Calculated properties

KVF4 (Pna2_1) was studied in r²SCAN+U, where its mean Bader charge (K) equals 0.91 e, its mean Bader charge (V) equals 2.13 e and its mean Bader charge (F) equals -0.76 e.

Zr5BiP2 (I4/mcm) was studied in r²SCAN, where its mean Bader charge (Zr) equals 1.09 e, its mean Bader charge (Bi) equals -1.72 e and its mean Bader charge (P) equals -1.87 e.

La4SnSbO (Cmcm) was studied in r²SCAN+rVV10, where its mean Bader charge (La) equals 1.31 e, its mean Bader charge (Sn) equals -1.98 e, its mean Bader charge (Sb) equals -1.85 e and its mean Bader charge (O) equals -1.43 e.

La2MgPd3Sb4 (P-4m2) was studied in r²SCAN, where its mean Bader charge (La) equals 1.60 e, its mean Bader charge (Mg) equals 1.58 e, its mean Bader charge (Pd) equals -0.78 e and its mean Bader charge (Sb) equals -0.61 e.